| formula | system | theory | remark | ²⁷Al isotropic hyperfine coupling constant [MHz] | axial part b of the aluminum-27 hyperfine interaction (A∥ = A_iso + 2b) [MHz] |
|---|---|---|---|---|---|
| theta-Al2O3 | complex of a substitutional hafnium impurity at the aluminum site and a substitutional silicon impurity at the aluminum site, charge +1, spin 1/2, on the Al site with 4 O at a mean 1.77 Å and the Al site with 6 O at a mean 1.93 Å, about Cs symmetry, nucleus: Al with 4 O at 1.76 to 1.79 Å, 2.99 Å from the atom with the most spin, mean of 2 alike | PBEsol on HSE06 geometries | this charge is never the stable one; the isotropic part lacks core polarization | 30.1 | 5.50 |